DFT results

- the first transition state in the aqueous cleavage of the Si-O bond of Si(OSiH3)2(CH3)-OSiH3 (a cluster model of a low-k organosilicate) by HF with H3O⁺, 3 further explicit waters, etchant at 1 mol/L, its parts already together, associative path; at this point: Si-F forms and 2 H transfers: ωB97M-V/SMD//B3LYP-D4 Wiberg index of the scissile Si–O bond to the leaving group 0.54, IAO charge on the central Si atom 1.78 e, q<sub>IAO</sub>(leaving O) -0.98 e, Si-F WBO (bond being formed) 0.26
- third transition state in the aqueous cleavage of the Si-O bond of Si-OH at a bridgehead of the cage Si(OSiH2O)3SiH (a cluster model of SiO2) by water, 3 further explicit waters, in pure water, associative path; at this point: 2 H transfers: ωB97M-V/SMD//B3LYP-D4 Wiberg index of the scissile Si–O bond to the leaving group 0.54, IAO charge on the central Si atom 1.85 e, q<sub>IAO</sub>(leaving O) -0.86 e
- first intermediate in the aqueous cleavage of the Si-O bond of Si(NH2)(OH)2-OSiH3 (a cluster model of silicon oxynitride) by H2F3⁻, 3 further explicit waters, etchant at 1 mol/L, associative path; at this point: adduct: ωB97M-V/SMD//B3LYP-D4 Wiberg index of the scissile Si–O bond to the leaving group 0.66, IAO charge on the central Si atom 1.89 e, q<sub>IAO</sub>(leaving O) -1.03 e, Si–F Wiberg index for the newly created bond 0.50
- the first transition state in the aqueous cleavage of the Si-O bond of SiF3-OHf(OH)3 (a cluster model of a silicate of Hf) by water, 3 further explicit waters, in pure water, associative path; at this point: Si-O forms and H transfer: ωB97M-V/SMD//B3LYP-D4 Wiberg index of the scissile Si–O bond to the leaving group 0.86, IAO charge on the central Si atom 2.04 e, q<sub>IAO</sub>(leaving O) -0.97 e, Si-O WBO (bond being formed) 0.23
- intermediate in the aqueous cleavage of the Si-O bond of Si(CH3)(OH)2-OSiH3 (a cluster model of a low-k organosilicate) by water (helped by F⁻), 3 further explicit waters, etchant at 1 mol/L, associative path; at this point: adduct: ωB97M-V/SMD//B3LYP-D4 Wiberg index of the scissile Si–O bond to the leaving group 0.51
- first transition state in the aqueous cleavage of the Si-N bond of Si(NH2)2-NH in the ring Si(NH2)2NH(SiH2NH) (a cluster model of silicon nitride) by water (helped by H3PO4), 3 further explicit waters, etchant at 1 mol/L, associative path; at this point: Si-O forms: ωB97M-V/SMD//B3LYP-D4 Si-O WBO (bond being formed) 0.11
- second transition state for Si–O bond cleavage in Si(GeH<sub>3</sub>)<sub>3</sub>-OH (SiGe cluster model) by HF in aqueous solution, 3 further explicit waters, etchant at 1 mol/L, associative path; at this point: Si-O breaks and 2 H transfers: ωB97M-V/SMD//B3LYP-D4 Wiberg index of the scissile Si–O bond to the leaving group 0.44, IAO charge on the central Si atom 0.74 e, q<sub>IAO</sub>(leaving O) -0.84 e
- second intermediate in the aqueous cleavage of the Si-O bond of SiF3-OAl(OH)2(H2O) (a cluster model of a silicate of Al) by acid hydrolysis with H3O⁺, 3 further explicit waters, etchant at 1 mol/L, associative path; at this point: adduct: ωB97M-V/SMD//B3LYP-D4 Wiberg index of the scissile Si–O bond to the leaving group 0.50, IAO charge on the central Si atom 2.03 e, q<sub>IAO</sub>(leaving O) -0.86 e
- the third intermediate in the aqueous cleavage of the Si-O bond of Si(NH2)3-OSiH3 (a cluster model of silicon oxynitride) by H3PO4 with H3O⁺, 3 further explicit waters, etchant at 1 mol/L, its parts already together, associative path; at this point: adduct: ωB97M-V/SMD//B3LYP-D4 Wiberg index of the scissile Si–O bond to the leaving group 0.59, IAO charge on the central Si atom 1.76 e, q<sub>IAO</sub>(leaving O) -1.04 e
- second TS of H<sub>3</sub>PO<sub>4</sub>-promoted hydrolytic Si–O bond scission in aqueous SiF<sub>3</sub>-OSi(OH)F<sub>2</sub> (a molecular model of SiO<sub>2</sub>), 3 further explicit waters, etchant at 1 mol/L, associative path; at this point: H transfer: ωB97M-V/SMD//B3LYP-D4 Wiberg index of the scissile Si–O bond to the leaving group 0.64, IAO charge on the central Si atom 2.04 e, q<sub>IAO</sub>(leaving O) -1.02 e
- second transition state in the aqueous cleavage of the Si-O bond of Si(OH)3-OTi(OH)3 (a cluster model of a silicate of Ti) by HF with H3O⁺, 3 further explicit waters, etchant at 1 mol/L, its parts already together, associative path; at this point: Si-O breaks: ωB97M-V/SMD//B3LYP-D4 Wiberg index of the scissile Si–O bond to the leaving group 0.22, IAO charge on the central Si atom 1.95 e, q<sub>IAO</sub>(leaving O) -0.64 e
- intermediate in the aqueous cleavage of the Si-O bond of Si(OSiH3)2(OH)-OH (a cluster model of SiO2) by HF with HCl, 3 further explicit waters, etchant at 1 mol/L, its parts already together, associative path; at this point: adduct: ωB97M-V/SMD//B3LYP-D4 Wiberg index of the scissile Si–O bond to the leaving group 0.41, IAO charge on the central Si atom 1.93 e, q<sub>IAO</sub>(leaving O) -0.70 e, Si–F Wiberg index for the newly created bond 0.50